## methyl-modified amorphous SiO2 (SiOCH surrogate, 2.8 Si-CH3 and 1.4 OH groups/nm²) with O-H* converted to O-MoO2Br* by MoO2Br2 through HBr elimination, H2 adsorbed, supercell area of 1.45 nm²
r2SCAN+rVV10 results
remark: one patch of a glass that a learned potential made; the slab may have a lower form
change in the cell's dipole moment on adsorption (positive if its positive end points outward): -0.13 e Å
zero-point correction to the adsorption energy: 0.05 eV
harmonic entropy of adsorption (250 °C, 1 bar): -63 J/(mol K)

## cubic strontium titanate, P atom occupying an O lattice site
HSE06 results
remark: this charge state isn't settled
distance from the P atom to its nearest neighbour, O (charge +5): 1.56 Å
displacement of the P atom from the lattice site (charge +5): 0.88 Å
distance from the P atom to its nearest neighbour, O (charge +3): 1.64 Å
displacement of the P atom from the lattice site (charge +3): 0.73 Å
distance from the P atom to its nearest neighbour, Ti (charge -1): 2.20 Å
displacement of the P atom from the lattice site (charge -1): 0.19 Å

## the gas-phase dissociative ionization e⁻ + SbH2(OEt) → SbH2 + OEt⁺ (rearranged) + 2 e⁻
B2GP-PLYP-D3(BJ)//ωB97X-D3(BJ) results
remark: not checked against measurements
thermochemical threshold energy at 0 K: 9.04 eV

## conversion of the ring species cyclo[C(CHCH)CHCHCHCHCH]* to cyclo[C(CHCH)CCHCHCHCH]* with release of H* onto Mo(321)
harmonic transition-state theory on RPBE//rev-vdW-DF2 results
log10 of the forward rate constant in s⁻¹ (200 °C): 2.5
log10 of the forward rate constant in s⁻¹ (300 °C): 4.3
log10 of the forward rate constant in s⁻¹ (400 °C): 5.6
log10 of the backward rate constant in s⁻¹ (300 °C, per site at unit coverages): 4.0

## dissociative attachment (e + AuI → Au⁻ + I, gas phase)
CCSD(T)//ωB97X-D3(BJ) results
remark: not checked against measurements; includes a large, rough spin-orbit shift
thermochemical threshold energy at 0 K: 0.03 eV

## monoclinic HfO2 (P21/c), vacancy of O next to a vacancy of O, charge +1, spin 1/2, on the O site with 4 Hf at a mean 2.20 Å and the O site with 3 Hf at a mean 2.08 Å, about C1 symmetry, nucleus: Hf with 6 O at 2.03 to 2.23 Å, 5.19 Å from the atom with the most spin
DD-PBE0 on HSE06 geometries results
net spin on the atom (in its Voronoi cell): 0.032 electrons

## amorphous InGaZnO4 of low density (5.53 g/cm³), Zn atom (neighbours O at 1.87, 2.02, 2.08 and 2.20 Å; H at 1.69 Å; nearest metal In at 2.90 Å; 1.69 Å from the defect) at interstitial H (charge 0; as H on metal; nearest metals Zn at 1.7 Å, In at 2.4 Å, Zn at 2.7 Å, Zn at 3.0 Å and Zn at 3.8 Å)
LAK on r2SCAN geometries results
remark: a learned potential made the glass; the structure isn't a minimum in HSE06; this form is never the stable one in HSE06
net s spin on the atom (in its PAW sphere): -0.014 electrons
net p spin on the atom (in its PAW sphere): 0.011 electrons
net d spin on the atom (in its PAW sphere): 0.099 electrons

## polar orthorhombic ZrO2 with Ti substituting for 18.8% of the cations, σ = 0, Zr26Ti6O64 SQS (one configuration), monodomain, direction 1 = longest axis, direction 3 = +P defined from the fluorite structure
r2SCAN results
remark: not checked against measurements; functionals disagree widely
piezoelectric constant d33,f of a clamped film (along c): -7.09 pm/V

## TiO2 (anatase, 12 f.u.) with 1 of the Ti sites occupied by Ca and 1 of the O sites vacant, minimum-energy configuration among those examined, no residual stress, sp. gr. Cm
PBEsol results
remark: not checked against measurements
lowest zone-center optical phonon (35-atom cell, no LO-TO splitting): 61 cm-1
highest zone-center optical phonon (35-atom cell, no LO-TO splitting): 904 cm-1

## a-InGaZnO (In:Ga:Zn = 1:1:2), O atom (bonded to 1 In and 3 Zn; 2.89 Å from the defect) at interstitial H (charge -1; as H on metal; nearest metals Zn at 1.6 Å, Zn at 1.9 Å, Zn at 2.6 Å, Ga at 2.8 Å and Zn at 3.2 Å)
r2SCAN results
remark: such values missed their lab check; a learned potential made the glass; usually not the lowest form at this charge; the sign means little, as η is near 1
quadrupole coupling C_Q of ¹⁷O: 2.66 MHz
field-gradient asymmetry η: 0.98

## Si/Ti-terminated C54-TiSi2(131) with one Ti atom at 4.6 Å depth replaced by Cl, cell edges a₀ < b₀ < c₀, Cl sits off the site in the optimized structure
BEEF-vdW on rescaled rev-vdW-DF2 geometries results
remark: the same calculation in rev-vdW-DF2 missed its lab check on pure metals; a host atom moved far off its site; metastable, as a structure with a displaced host atom lies lower
substitution energy (Cl taken from gaseous HCl minus ½ H2, Ti returned to solid Ti): 5.45 eV

## half-Heusler MgPdSb (F-43m)
PBEsol + Boltzmann transport with electron-phonon scattering results
remark: the same calculation in r2SCAN missed its lab check on Hall coefficients for a constant mean free path
ordinary weak-field Hall coefficient at 295 K (negative if electron-like): 1.84 ×10⁻¹⁰ m³/C
phonon-limited Hall mobility at 295 K: 19 cm²/(V s)

## an isolated pair of neutral S and Cl atoms, lowest electronic state found, relative to the separate atoms
scalar-relativistic LDA results
remark: not checked against measurements
interaction energy (0.15 Å apart): 9728.6 eV
interaction energy (0.2 Å apart): 5591.7 eV
interaction energy (0.25 Å apart): 3520.1 eV
interaction energy (0.3 Å apart): 2402.0 eV
interaction energy (0.35 Å apart): 1739.8 eV
interaction energy (0.4 Å apart): 1238.5 eV

## OH-terminated amorphous Al2O3 (7.2 OH nm⁻²), bis(cyclopentadienyl)dihydridomolybdenum adsorbed on a full inhibitor layer of bis(dimethylamino)dimethylsilane (bound by SiMe2(NMe2)2 + H* → SiC4H12N* + C2H7N; 1.8 per nm²), less one molecule per cell,, supercell area of 1.11 nm²
HSE06-D3(BJ)//r2SCAN+rVV10 results
remark: not checked against measurements; one patch of a glass that a learned potential made; the slab has a lower form
molecular adsorption energy (negative if bound): -1.25 eV

## rutile TiO2 with 2 Ge for Ti in 8 formula units, one quasi-random cell, stress-free, space group Cm, the ideal rutile cell's axes a ≤ b, single domain at 0 K and fixed strain
r2SCAN+rVV10 with PBEsol's Born charges and ε∞ results
remark: this method missed its lab check; a very soft mode makes the permittivity uncertain along one axis; functionals disagree on whether it's polar; undoped rutile TiO2 comes out much too soft
lowest principal static permittivity: 68.3
middle principal static permittivity: 248
highest principal static permittivity: 317

## antipolar Pbca Hf0.5Zr0.5O2 co-doped with 6.25% Ga on the cation sublattice and 3.12% F on the anion sublattice, fully relaxed Hf15Zr15Ga2O62F2 supercell, one special quasi-random structure
LDA results
remark: not checked against measurements
energy relative to the polar Pca21 phase: -3.4 meV per formula unit

## molybdenum phosphide (P-6m2), free-standing (0001) slab, 0.8 nm thick,, 5 atomic planes, Mo termination on each side, ordered O adsorption on the top surface at 5.5 atoms nm⁻²
r2SCAN results
remark: this method missed its lab check on elements' work functions
work function (mean of the top and bottom faces): 4.55 eV

## cubic diamond (carbon), Fe at an interstitial site, charge q = 0, 2S = 2, n_def = 1×10²⁰ cm⁻³
r2SCAN + T-matrix and Boltzmann transport results
remark: this method missed its lab check; leaves out scattering by the defect's spin or reorientation
reduction of the lattice thermal conductivity at 300 K: 83 %
added thermal resistivity at 300 K: 2.0 m K/kW

## hexagonal gallium nitride, diffusion of the Ca(Ga)-V(Ga) complex, path: the lowest for long-range travel within one plane, charge -4
r2SCAN results
remark: the pair may not be bound; a rival form or path lies close; not checked against measurements
lowest principal value of the saddle's elastic dipole less the ground state's orientation average (positive if it expands the crystal): -11.5 eV
middle principal value of the saddle's elastic dipole less the ground state's orientation average (positive if it expands the crystal): -4.3 eV
highest principal value of the saddle's elastic dipole less the ground state's orientation average (positive if it expands the crystal): 6.0 eV

## ion-pair production of O⁻ and the loosely bound complex [InO]⁺ from InO2 by electron impact in the gas phase
ωB97M-V//ωB97X-D3(BJ) results
remark: not checked against measurements
thermochemical threshold energy at 0 K: 9.68 eV

## Si(NMe2)4 adsorbed on bare Cu(111), non-dissociative adsorption, θ = 1.14 nm⁻²
r2SCAN+rVV10 results
shortest bond from adsorbate H to surface Cu: 2.01 Å
largest change in C-H bond length on adsorption: 0.025 Å
largest change in C-N bond length on adsorption: -0.016 Å
largest change in Si-N bond length on adsorption: 0.010 Å

## a-InGaZnO (In:Ga:Zn = 1:3:2), Ga atom (bonded to 5 O at 1.84 to 2.08 Å) (the lower in coupling of 2 such), pristine, quenched model 3
r2SCAN results
remark: such values missed their lab check; a learned potential made the glass; the sign means little, as η is near 1
quadrupole coupling C_Q of ⁷¹Ga: -11.6 MHz
field-gradient asymmetry η: 0.93

## the reaction CH3NH* → CH2NH* + H* on Co(0001)
optB88-vdW//rev-vdW-DF2 results
remark: the same calculation in rev-vdW-DF2 missed its lab check
activation barrier from the adsorbed reactant: 0.78 eV

## clean Si(100)-p(2×2) with buckled dimers, C atom (in CH3; bonded to 3 H, and to Si of the surface) of reacted AlMeCl2 (split into AlCl2 (on Si) and CH3 (on Si)), surface concentration Γ = 0.85 nm⁻²
PBEsol ΔSCF on r2SCAN+rVV10 geometries results
remark: its lab check passed, but had no case like this; other products may be lower
core-level C 1s binding energy (from the vacuum level of the adsorbate-free surface, calibrated to one measured line): 288.85 eV